First-principles data

Crystal & Symmetry & Method & Remark & Result & measured \\
\hline
KGdHfO$_{4}$ & Pnma & DFT-r2SCAN & - & largest atomic magnetic moment 6.83 μ_B; J$_{s}$ 0.00 T; ferromagnetic stabilization energy relative to the lowest competing magnetic order -4 meV per magnetic atom & - \\
Cu$_{8}$Ni$_{4}$Fe$_{3}$AlS$_{16}$ & P$\bar{4}$ & DFT-r2SCAN & the magnetic order is undecided & largest atomic magnetic moment 3.36 μ_B; J$_{s}$ 0.00 T; unsigned degree of spin polarisation at E$_{F}$ 0.00 %; ferromagnetic stabilization energy relative to the lowest competing magnetic order -101 meV per magnetic atom & - \\
Na9Ir8O24 & R-3 & DFT-r2SCAN & the magnetic order is undecided & largest atomic magnetic moment 0.42 μ_B; J$_{s}$ 0.00 T; unsigned degree of spin polarisation at E$_{F}$ 0.00 % & - \\
fluorite-type manganous fluoride & - & r2SCAN+U & - & largest atomic magnetic moment 4.40 μ_B; J$_{s}$ 0.00 T; ferromagnetic stabilization energy relative to the lowest competing magnetic order -7 meV per magnetic atom & MnF2 (rutile, P42/mnm): ordered moment 5 μB (for Mn) \\
YScMg$_{7}$Sn & P4/mmm & DFT-r2SCAN & the magnetic order is undecided & largest atomic magnetic moment 0.42 μ_B; J$_{s}$ 0.00 T; unsigned degree of spin polarisation at E$_{F}$ 0.00 %; ferromagnetic stabilization energy relative to the lowest competing magnetic order -1 meV per magnetic atom & - \\
Ba$_{7}$Cu$_{8}$PdSi$_{16}$O$_{48}$ & P1 & DFT-HSE06 & the magnetic order is undecided & largest atomic magnetic moment 0.74 μ_B; J$_{s}$ 0.00 T; ferromagnetic stabilization energy relative to the lowest competing magnetic order -3 meV per magnetic atom & - \\
Sm$_{2}$Ni$_{2}$I & P6$_{3}$/mmc & DFT-r2SCAN & 4f moments left out; the magnetic order is undecided & largest atomic magnetic moment 0.10 μ_B; J$_{s}$ 0.01 T; unsigned degree of spin polarisation at E$_{F}$ 15 %; ferromagnetic stabilization energy relative to the lowest competing magnetic order 0.0 meV per magnetic atom & - \\
EuAg$_{7}$GaSn$_{3}$Te$_{4}$Se$_{8}$ & P1 & r2SCAN+rVV10 & the magnetic order is undecided & largest atomic magnetic moment 6.79 μ_B; J$_{s}$ 0.12 T; ferromagnetic stabilization energy relative to the lowest competing magnetic order 0.0 meV per magnetic atom & - \\